NH<sub>2</sub>⁻ formation by electron attachment to gas-phase NH<sub>2</sub>Cl with loss of a neutral chlorine atom was studied in ωB97M-V//ωB97X-D3(BJ) (remark: not checked against measurements), where its thermodynamic threshold (T = 0 K) equals 1.94 eV. Within ωB97M-V//ωB97X-D3(BJ), the gas-phase dissociative electron attachment e⁻ + SiF3(OiPr) → SiF2(OiPr)⁻ + F (remark: not checked against measurements) is found to have a thermodynamic threshold (T = 0 K) of 4.87 eV. Within ωB97M-V//ωB97X-D3(BJ), the gas-phase ion-pair formation e⁻ + 2-C4F8 → CF3CFCFCF2⁺ + F⁻ + e⁻ (parent molecule: (E)-octafluoro-2-butene) (remark: not checked against measurements) is found to have a thermodynamic threshold (T = 0 K) of 9.88 eV. Within B2GP-PLYP-D3(BJ)//ωB97X-D3(BJ), the gas-phase dissociative electron attachment e⁻ + Mo(acac) → Mo + acac⁻ (acac: acetylacetonato) (remark: not checked against measurements; a ground state's spin is unsure) is found to have a thermodynamic threshold (T = 0 K) of 0.49 eV. Within B2GP-PLYP-D3(BJ)//ωB97X-D3(BJ), the gas-phase dissociative ionization e⁻ + TaCl5(NCMe) → TaCl4(NCMe)⁺ + Cl + 2 e⁻ (NCMe: acetonitrile) (remark: not checked against measurements) is found to have a thermodynamic threshold (T = 0 K) of 10.03 eV. the gas-phase ion-pair formation e⁻ + AlH(iBu) → Al(iBu)⁺ + H⁻ + e⁻ was studied in PBE0-D3(BJ)//ωB97X-D3(BJ) (remark: not checked against measurements), where its thermodynamic threshold (T = 0 K) equals 8.52 eV. Within r2SCAN-D4//ωB97X-D3(BJ), the gas-phase ion-pair formation e⁻ + RhS2 → RhS⁺ + S⁻ + e⁻ (remark: not checked against measurements; a ground state's spin is unsure; a species has a lower, rearranged form) is found to have a thermodynamic threshold (T = 0 K) of 9.83 eV. Within r2SCAN-D4//ωB97X-D3(BJ), the gas-phase dissociative electron attachment e⁻ + tBuNHNH2 → (CH3)2CNHNH2 + CH3⁻ (parent molecule: tert-butylhydrazine) (remark: not checked against measurements) is found to have a thermodynamic threshold (T = 0 K) of 3.14 eV. Within PBE0-D3(BJ)//ωB97X-D3(BJ), the gas-phase dissociative electron attachment e⁻ + GeCl3(acac) → GeCl2(acac) + Cl⁻ (acac: acetylacetonato) (remark: not checked against measurements) is found to have a thermodynamic threshold (T = 0 K) of -0.15 eV. the gas-phase dissociative electron attachment e⁻ + C2F5CN → CF2CN⁻ + CF3 (parent molecule: pentafluoropropionitrile) was studied in PBE0-D3(BJ)//ωB97X-D3(BJ) (remark: not checked against measurements), where its thermodynamic threshold (T = 0 K) equals 1.66 eV. the gas-phase dissociative ionization e⁻ + Rh(Me-amd)(CO) → Rh(CO) + Me-amd⁺ (rearranged) + 2 e⁻ (Me-amd: N,N'-dimethylacetamidinato) was studied in r2SCAN-D4//ωB97X-D3(BJ) (remark: not checked against measurements), where its thermodynamic threshold (T = 0 K) equals 11.51 eV. Within PBE0-D3(BJ)//ωB97X-D3(BJ), the gas-phase dissociative electron attachment e⁻ + Et2S2 → CH3CHSSCH2CH3 + H⁻ (parent molecule: diethyl disulfide) (remark: not checked against measurements) is found to have a thermodynamic threshold (T = 0 K) of 3.22 eV.